Crystal & Space group & Case & Theory & Remark & Energy of formation [eV per atom] \\
\hline
WReSe3Te & P3m1 & - & rev-vdW-DF2 & - & -0.17 \\
GeSn2N4 & P21/m & - & LDA & - & -0.06 \\
orthorhombic ZrTiSi$_2$ & Pmn2$_1$ & - & LDA & doubtful: it includes the strain energy of another functional's geometry & -0.91 \\
VPt$_2$Se$_6$ & - & 2D form & MACE-MPA-0 (machine-learned potential) & - & -0.41 \\